First-principles data

Calculations on ZrTi2N3 in P-3m1 (-1.5% biaxial strain in the (0001) plane) with GGA-PBEsol yield a density of states within about 0.2 eV of the Fermi level of 0.354 states/eV per atom, an energy relative to the unstrained cell of 7.461 meV/atom and a mean in-plane stress, positive in tension of -7.729 GPa.